gas-phase dissociation TiCl4(NCMe) → TiCl3(NCMe) + Cl, NCMe: acetonitrile by B2GP-PLYP-D3(BJ)//ωB97X-D3(BJ) (remark: not checked against measurements) -> 0 K bond dissociation energy 3.32 eV
the gas-phase dissociation SiF2ClBr → SiFClBr + F by ωB97M-V//ωB97X-D3(BJ) (remark: not checked against measurements) -> 0 K bond dissociation energy 6.71 eV
gas-phase dissociation SnH2(OMe2) → SnH(OMe2) + H by B2GP-PLYP-D3(BJ)//ωB97X-D3(BJ) (remark: not checked against measurements) -> 0 K bond dissociation energy 2.66 eV
gas-phase dissociation PHEt → PH + C2H5 by PBE0-D3(BJ)//ωB97X-D3(BJ) (remark: not checked against measurements) -> 0 K bond dissociation energy 2.73 eV
gas-phase dissociation InMeF → InF + CH3 by CCSD(T)//ωB97X-D3(BJ) (remark: not checked against measurements) -> 0 K bond dissociation energy 0.44 eV
removal of one bromine atom from an isolated SbBr<sub>2</sub> molecule to leave SbBr by ωB97M-V//ωB97X-D3(BJ) (remark: not checked against measurements) -> 0 K bond dissociation energy 2.59 eV
the gas-phase dissociation Ni(PF3) → Ni + PF3 by B2GP-PLYP-D3(BJ)//ωB97X-D3(BJ) (remark: not checked against measurements; the double hybrid and the other functionals disagree) -> 0 K bond dissociation energy 2.44 eV
vapor-phase Ga(OSiH<sub>3</sub>) splitting into one gallium atom and SiH<sub>3</sub>O by ωB97M-V//ωB97X-D3(BJ) (remark: not checked against measurements) -> 0 K bond dissociation energy 4.98 eV
removal of one hydrogen atom from an isolated SbH<sub>2</sub>F molecule to leave SbHF by CCSD(T)//ωB97X-D3(BJ) (remark: not checked against measurements) -> 0 K bond dissociation energy 2.75 eV
the gas-phase dissociation RuCpH → RuH + Cp by CCSD(T)//ωB97X-D3(BJ) (remark: not checked against measurements; some of this molecule's thresholds have a large triples correction) -> 0 K bond dissociation energy 4.08 eV
SnH<sub>3</sub>(SH) → SnH<sub>3</sub> + SH (gas phase) by CCSD(T)//ωB97X-D3(BJ) (remark: not checked against measurements) -> 0 K bond dissociation energy 3.09 eV
removal of one chlorine atom from an isolated NbO<sub>2</sub>Cl molecule to leave NbO<sub>2</sub> by PBE0-D3(BJ)//ωB97X-D3(BJ) (remark: not checked against measurements) -> 0 K bond dissociation energy 4.66 eV